Calculations on MoO2Cl2 adsorbed on a full inhibitor layer of 1,2-ethanedithiol (bound by ethanedithiol → C2H5S2* + ½ H2; 3.4 per nm²), less one molecule per cell, on pristine (100) surface of TiN (1.78 nm² cell) with r2SCAN+rVV10 (remark: the reference layer relaxed to a lower form) yield a minimum Mo(molecule)–S(inhibitor) distance of 2.55 Å, a minimum interatomic distance between O of the adsorbed molecule and Ti of the substrate surface of 1.92 Å, an elevation of the precursor's Mo above the highest non-hydrogen atom of the undisturbed layer of -0.8 Å and an adsorbate net charge from Bader analysis of -1.35 e.